Simulation summary

Task: estimate the r2SCAN meta-GGA result for Mg at the symmetric [1-100] tilt grain boundary with (11-21) boundary plane in hcp Ru (replacing Ru at the most compressed boundary site, coverage of one solute atom per 0.84 nm²) (remark: this method missed its lab check).
Answer: segregation energy from a substitutional site in bulk Ru (negative if bound) -0.26 eV

Q: What does DFT (PBEsol) give for Zn segregant at the Ti-terminated Ru(0001)/TiN(111) coincidence interface (solute coverage 1 atom per 1.01 nm², 16:13 coincidence cell, 13.9° rotation, TiN strained 0.3% and 0.3%) (remark: not checked against measurements; an idealized interface, with no sites tried inside the TiN)?
A: The segregation energy from a substitutional site in bulk Ru (negative if bound) (most stable site) is -0.61 eV.

Q: What does r2SCAN meta-GGA give for Co at the coincidence interface of Ru(0001) with β-Si3N4(0001) (substituting on the most compressed Ru site, one solute atom per 1.58 nm², matched at 25:3 surface cells, rotated by 30°, Si3N4 strained by 2.6% and 2.6%) (remark: not checked against measurements; an idealized interface, with no sites tried inside the Si3N4)?
A: The segregation energy from a substitutional site in bulk Ru (negative if bound) is -0.35 eV.

Task: estimate the r2SCAN meta-GGA result for Si at the Ru(0001)/bcc Ta(110) coincidence interface (1 solute per 0.76 nm², 6:5 surface unit cell match, twist angle 19.5°, Ta strain 0.2% and -1.8%) (remark: not checked against measurements; an idealized interface, with no sites tried inside the Ta).
Answer: segregation energy from a substitutional site in bulk Ru (negative if bound) (most stable site) -0.50 eV